Simulation summary

Task: estimate the r2SCAN+rVV10 result for wurtzite GaN with Gd on 8.33% of the cation sites ((0001) film at -1% biaxial strain, one quasi-random Ga44Gd4N48 cell).
Answer: effective coordination number of Ga 4.0, mean bond length of Ga 1.944 Å, effective coordination number of Gd 4.0, mean bond length of Gd 2.218 Å, effective coordination number of N 3.8 and mean bond length of N 1.952 Å

Task: estimate the r2SCAN+rVV10 result for zinc blende GaN with O on 6.25% of the anion sites and compensating vacancies on 2.08% of the cation sites (stress-free, Ga47N45O3 cell).
Answer: effective coordination number of Ga 4.0, mean bond length of Ga 1.939 Å, effective coordination number of N 4.0, mean bond length of N 1.941 Å, effective coordination number of O 3.0 and mean bond length of O 1.897 Å

Task: estimate the r2SCAN+rVV10 result for h-BN-like GaN with 8.33% Y substitution on the cation sublattice, layers constrained to be planar (clamped to the wurtzite phase's (0001) plane at 0% biaxial strain, one quasi-random Ga44Y4N48 cell).
Answer: effective coordination number of Ga 3.1, mean bond length of Ga 1.856 Å, effective coordination number of Y 4.3, mean bond length of Y 2.181 Å, effective coordination number of N 2.9 and mean bond length of N 1.860 Å

Q: What does r2SCAN+rVV10 give for h-BN-like GaN with 16.7% La substitution on the cation sublattice, layers constrained to be planar (clamped to the wurtzite phase's (0001) plane at -3% biaxial strain, one quasi-random Ga40La8N48 cell)?
A: The effective coordination number of Ga is 3.3, the mean bond length of Ga is 1.897 Å, the effective coordination number of La is 4.0, the mean bond length of La is 2.393 Å, the effective coordination number of N is 2.8 and the mean bond length of N is 1.904 Å.

Task: estimate the r2SCAN+rVV10 result for GaN with dual cation substitution by Zn (4.17%) and Ta (2.08%) in the layered-hexagonal (h-BN-type) phase, layers held planar (stress-free, one quasi-random Ga45Zn2TaN48 cell).
Answer: effective coordination number of Ga 3.5, mean bond length of Ga 1.937 Å, effective coordination number of Zn 3.2, mean bond length of Zn 1.980 Å, effective coordination number of Ta 4.1 and mean bond length of Ta 1.975 Å

Task: estimate the r2SCAN+rVV10 result for wurtzite Ga<sub>0.75</sub>Sc<sub>0.25</sub>N with 12.5% La on the cation sublattice (stress-free, one quasi-random Ga30Sc12La6N48 cell).
Answer: effective coordination number of Ga 3.9, mean bond length of Ga 1.970 Å, effective coordination number of La 4.2, mean bond length of La 2.352 Å, effective coordination number of Sc 3.9 and mean bond length of Sc 2.097 Å

Q: What does r2SCAN+rVV10 give for wurtzite GaN with 16.7% B on the cation sublattice ((0001) film at +3% biaxial strain, one quasi-random Ga40B8N48 cell)?
A: The effective coordination number of Ga is 4.0, the mean bond length of Ga is 1.958 Å, the effective coordination number of B is 3.7, the mean bond length of B is 1.619 Å, the effective coordination number of N is 3.2 and the mean bond length of N is 1.831 Å.

Task: estimate the r2SCAN+rVV10 result for layered hexagonal (held flat) GaN with Li on 4.17% of the cation sites and Zr on 8.33% of the cation sites (stress-free, one quasi-random Ga42Zr4Li2N48 cell).
Answer: effective coordination number of Ga 3.6, mean bond length of Ga 1.951 Å, effective coordination number of Zr 4.4, mean bond length of Zr 2.096 Å, effective coordination number of Li 3.5 and mean bond length of Li 2.026 Å

Task: estimate the r2SCAN+rVV10 result for GaN (wurtzite), Ca content 16.7% and Hf content 16.7% of cation sites ((0001) film at +2% biaxial strain, one quasi-random Ga32Ca8Hf8N48 cell).
Answer: effective coordination number of Ga 3.9, mean bond length of Ga 1.976 Å, effective coordination number of Ca 4.1, mean bond length of Ca 2.311 Å, effective coordination number of Hf 4.0 and mean bond length of Hf 2.061 Å

Task: estimate the r2SCAN+rVV10 result for tetragonal Hf<sub>0.5</sub>Zr<sub>0.5</sub>O<sub>2</sub> (P42/nmc) whose cation sites are 3.12% La and 3.12% Ga and whose O sites are 1.56% vacant for charge compensation (stress-free, one quasi-random Hf15Zr15LaGaO63 cell).
Answer: effective coordination number of Ga 4.0, mean bond length of Ga 1.878 Å, effective coordination number of O 3.3 and mean bond length of O 2.135 Å

Q: What does r2SCAN+rVV10 give for wurtzite Ga0.75Sc0.25N with Lu on 4.17% of the cation sites (stress-free, one quasi-random Ga34Sc12Lu2N48 cell)?
A: The effective coordination number of Ga is 4.0, the mean bond length of Ga is 1.958 Å, the effective coordination number of Sc is 4.0, the mean bond length of Sc is 2.079 Å, the effective coordination number of Lu is 4.0 and the mean bond length of Lu is 2.154 Å.

Task: estimate the r2SCAN+rVV10 result for rock salt-type GaN:Mg,Nb (8.33% Mg, 4.17% Nb, relative to all cations) (stress-free, one quasi-random Ga42Mg4Nb2N48 cell).
Answer: effective coordination number of Ga 5.9, mean bond length of Ga 2.106 Å, effective coordination number of Nb 5.7, mean bond length of Nb 2.088 Å, effective coordination number of Mg 6.0 and mean bond length of Mg 2.185 Å

Q: What does r2SCAN+rVV10 give for h-BN-like GaN with 8.33% Sc substitution on the cation sublattice, layers constrained to be planar (stress-free, one quasi-random Ga44Sc4N48 cell)?
A: The effective coordination number of Ga is 3.6, the mean bond length of Ga is 1.951 Å, the effective coordination number of Sc is 4.5, the mean bond length of Sc is 2.105 Å, the effective coordination number of N is 3.6 and the mean bond length of N is 1.961 Å.

Task: estimate the r2SCAN+rVV10 result for GaN (wurtzite), Zn content 16.7% and Sn content 16.7% of cation sites (stress-free, one quasi-random Ga32Zn8Sn8N48 cell).
Answer: effective coordination number of Ga 3.9, mean bond length of Ga 1.951 Å, effective coordination number of Zn 3.9, mean bond length of Zn 2.027 Å, effective coordination number of Sn 4.0 and mean bond length of Sn 2.052 Å

Task: estimate the r2SCAN+rVV10 result for cubic rocksalt (B1) GaN with 37.5% scandium substitution on the cation sublattice (stress-free, one quasi-random Ga30Sc18N48 cell).
Answer: effective coordination number of Ga 5.9, mean bond length of Ga 2.139 Å, effective coordination number of Sc 5.9, mean bond length of Sc 2.196 Å, effective coordination number of N 5.9 and mean bond length of N 2.158 Å

Task: estimate the r2SCAN+rVV10 result for wurtzite GaN with Zn on 8.33% of the cation sites and O on 8.33% of the anion sites (stress-free, one quasi-random Ga44Zn4N44O4 cell).
Answer: effective coordination number of Ga 4.0, mean bond length of Ga 1.940 Å, effective coordination number of Zn 3.9, mean bond length of Zn 2.008 Å, effective coordination number of N 4.0 and mean bond length of N 1.940 Å

Q: What does r2SCAN+rVV10 give for cubic rocksalt (B1) GaN with 20.8% scandium substitution on the cation sublattice (stress-free, one quasi-random Ga38Sc10N48 cell)?
A: The effective coordination number of Ga is 5.9, the mean bond length of Ga is 2.120 Å, the effective coordination number of Sc is 6.0, the mean bond length of Sc is 2.191 Å, the effective coordination number of N is 5.9 and the mean bond length of N is 2.133 Å.

Task: estimate the r2SCAN+rVV10 result for GaN (wurtzite), Mg content 8.33% and Ge content 8.33% of cation sites (stress-free, one quasi-random Ga40Mg4Ge4N48 cell).
Answer: effective coordination number of Ga 3.9, mean bond length of Ga 1.942 Å, effective coordination number of Mg 4.0, mean bond length of Mg 2.034 Å, effective coordination number of Ge 4.0 and mean bond length of Ge 1.883 Å

Q: What does r2SCAN+rVV10 give for wurtzite GaN with 50% Lu on the cation sublattice (stress-free, one quasi-random Ga24Lu24N48 cell)?
A: The effective coordination number of Ga is 3.9, the mean bond length of Ga is 1.977 Å, the effective coordination number of Lu is 4.0, the mean bond length of Lu is 2.185 Å, the effective coordination number of N is 3.7 and the mean bond length of N is 2.056 Å.

Q: What does r2SCAN+rVV10 give for wurtzite Ga<sub>0.75</sub>Sc<sub>0.25</sub>N with 16.7% B on the cation sublattice (stress-free, one quasi-random Ga28Sc12B8N48 cell)?
A: The effective coordination number of Ga is 3.9, the mean bond length of Ga is 1.948 Å, the effective coordination number of B is 3.7, the mean bond length of B is 1.611 Å, the effective coordination number of Sc is 4.0 and the mean bond length of Sc is 2.070 Å.

Q: What does r2SCAN+rVV10 give for zinc blende GaN co-doped with 25% Mg and 25% Ti on the cation sites (stress-free, one quasi-random Ga24Mg12Ti12N48 cell)?
A: The effective coordination number of Ga is 3.9, the mean bond length of Ga is 1.952 Å, the effective coordination number of Ti is 3.9, the mean bond length of Ti is 1.922 Å, the effective coordination number of Mg is 3.9 and the mean bond length of Mg is 2.056 Å.

Q: What does r2SCAN+rVV10 give for zinc blende GaN (stress-free)?
A: The effective coordination number of Ga is 4.0, the mean bond length of Ga is 1.944 Å, the effective coordination number of N is 4.0 and the mean bond length of N is 1.944 Å.

Q: What does r2SCAN+rVV10 give for wurtzite GaN with 16.7% Y on the cation sublattice ((0001) film at +2% biaxial strain, one quasi-random Ga40Y8N48 cell)?
A: The effective coordination number of Ga is 4.0, the mean bond length of Ga is 1.976 Å, the effective coordination number of Y is 4.1, the mean bond length of Y is 2.237 Å, the effective coordination number of N is 3.7 and the mean bond length of N is 1.996 Å.

Q: What does r2SCAN+rVV10 give for cubic rocksalt (B1) GaN with 2.08% boron substitution on the cation sublattice (stress-free, one quasi-random Ga47BN48 cell)?
A: The effective coordination number of Ga is 5.9, the mean bond length of Ga is 2.100 Å, the effective coordination number of B is 3.0, the mean bond length of B is 1.489 Å, the effective coordination number of N is 5.5 and the mean bond length of N is 2.060 Å.